Calculated properties

According to WC, cubic AuIn3 [Fm-3m] (remark: doubtful: the cell and its end members may not have kept one structure) has a ΔH_mix from the Im-3m end members Au and In of -6.943 meV per atom.